Computed values

NbV3Mo2Si2 (space group Pmm2), uniaxially strained by +1.5% along [010], zero transverse strain / r²SCAN / mean nearest-neighbor separation 2.477 angstrom / smallest first-neighbour distance of molybdenum 2.469 angstrom / maximum first-shell Mo–neighbour separation r_max 2.956 angstrom
K4CuAgSbBi (space group Cm), uniaxially strained by +1.5% along [001], zero transverse strain / r²SCAN / mean nearest-neighbor separation 3.072 angstrom / smallest first-neighbour distance of silver 2.694 angstrom / maximum first-shell Ag–neighbour separation r_max 3.369 angstrom
FePt2Zn (space group Pmmm), moments aligned ↑↑↓ / GGA-PBEsol / mean nearest-neighbor separation 2.650 angstrom
IrRhGe4 (space group P4/mmm), in the unit cell of IrRhSn4 / r²SCAN / mean nearest-neighbor separation 2.736 angstrom / mean distance d_avg of the 4 nearest atoms from the Ge site 2.755 angstrom
Fe2Co3Sn (space group P-3m1), on the lattice of Fe2Co3Ga / GGA-PBEsol / mean nearest-neighbor separation 2.353 angstrom / mean distance d_avg of the 8 nearest atoms from the Sn site 2.463 angstrom
ZrS2, two-dimensional structure / r²SCAN / mean nearest-neighbor separation 2.570 angstrom / thickness excluding van der Waals radii 2.873 angstrom / cell parameter a 3.691 angstrom / mean distance d_avg of the 6 nearest atoms from the Zr site 2.570 angstrom
L10 VRh, under +2.25% shear between [110] and [001] / r²SCAN / mean nearest-neighbor separation 2.612 angstrom / smallest first-neighbour distance of rhodium 2.612 angstrom / maximum first-shell Rh–neighbour separation r_max 2.719 angstrom
Sc2ZnSb4 (space group P-4m2), +1.6% biaxial strain in the (001) plane, other dimensions held / r²SCAN / mean nearest-neighbor separation 2.896 angstrom / smallest first-neighbour distance of antimony 2.666 angstrom / maximum first-shell Sb–neighbour separation r_max 3.167 angstrom
CuGe (space group Immm), on the lattice of CuSi / r²SCAN / mean nearest-neighbor separation 2.442 angstrom / mean distance d_avg of the 8 nearest atoms from the Ge site 2.477 angstrom
Ga3AlPAs3 (space group Pmm2), uniaxially strained by +3% along [100], zero transverse strain / HSE / mean nearest-neighbor separation 2.432 angstrom / smallest first-neighbour distance of gallium 2.393 angstrom / maximum first-shell Ga–neighbour separation r_max 2.486 angstrom
IrCu7 (space group P4/mmm), under +1.8% shear between [100] and [001] / r²SCAN / mean nearest-neighbor separation 2.517 angstrom / smallest first-neighbour distance of iridium 2.572 angstrom / maximum first-shell Ir–neighbour separation r_max 2.613 angstrom
NpSO5, two-dimensional structure, under an in-plane biaxial strain of +3.6% / GGA-PBEsol / mean nearest-neighbor separation 1.637 angstrom / thickness excluding van der Waals radii 3.397 angstrom / smallest first-neighbour distance of oxygen 1.549 angstrom / maximum first-shell O–neighbour separation r_max 1.748 angstrom
Ag3CrF7 (space group Cm), in the unit cell of Ag3TiF7 / GGA-PBEsol / mean nearest-neighbor separation 1.966 angstrom / mean distance d_avg of the 6 nearest atoms from the Cr site 1.846 angstrom
C18H8Se4 (space group P2_1/c), in the unit cell of C18H8S4 / HSE06+D3 / mean nearest-neighbor separation 1.287 angstrom / mean distance d_avg of the 2 nearest atoms from the Se site 1.870 angstrom
Fr2NiF6 (space group Fm-3m), +1.5% biaxial strain parallel to (001), zero out-of-plane strain / HSE / mean nearest-neighbor separation 2.122 angstrom / smallest first-neighbour distance of fluorine 1.779 angstrom / maximum first-shell F–neighbour separation r_max 1.780 angstrom
La2GeBr2 (space group P-3m1), under +1.12% shear between [1-100] and [11-20] / HSE06+D3 / mean nearest-neighbor separation 3.067 angstrom / smallest first-neighbour distance of bromine 3.087 angstrom / maximum first-shell Br–neighbour separation r_max 3.092 angstrom
Sr3Sc2O7 (space group I4/mmm), +1.5% biaxial strain in the (001) plane, other dimensions held / r²SCAN / mean nearest-neighbor separation 2.211 angstrom / smallest first-neighbour distance of oxygen 2.072 angstrom / maximum first-shell O–neighbour separation r_max 2.095 angstrom
Sr2Cu3O5 (space group Cmmm), +2% biaxial strain parallel to (010), zero out-of-plane strain / r²SCAN / mean nearest-neighbor separation 2.057 angstrom / smallest first-neighbour distance of strontium 2.642 angstrom / maximum first-shell Sr–neighbour separation r_max 2.669 angstrom
WCu3 (space group Fm-3m), -3.6% biaxial strain parallel to (001), zero out-of-plane strain / r²SCAN / mean nearest-neighbor separation 2.478 angstrom / smallest first-neighbour distance of copper 2.478 angstrom / maximum first-shell Cu–neighbour separation r_max 2.478 angstrom
TaNbCo4Mo2 (space group P-4m2), on the lattice of TaNbW4Mo2 / r²SCAN / mean nearest-neighbor separation 2.762 angstrom / mean distance d_avg of the 8 nearest atoms from the Co site 2.766 angstrom
Hf2VSe3Te3 (space group P3m1), on the lattice of Hf2TaSe3Te3 / r2SCAN+rVV10 / mean nearest-neighbor separation 2.710 angstrom / mean distance d_avg of the 6 nearest atoms from the V site 2.658 angstrom
Au3BiO6 (space group Cmmm), on the lattice of Cu3BiO6 / r²SCAN / mean nearest-neighbor separation 1.949 angstrom / average first-shell bond length around the Au site 1.992 angstrom
K2CaCl4 (space group I4/mmm), in the unit cell of K2CaBr4 / HSE / mean nearest-neighbor separation 2.912 angstrom / mean distance d_avg of the 2 nearest atoms from the Cl site 2.912 angstrom
Na2Hg2CaBi2 (space group R-3m), +2% biaxial strain parallel to (0001), zero out-of-plane strain / r²SCAN / mean nearest-neighbor separation 3.241 angstrom / smallest first-neighbour distance of bismuth 3.154 angstrom / maximum first-shell Bi–neighbour separation r_max 3.684 angstrom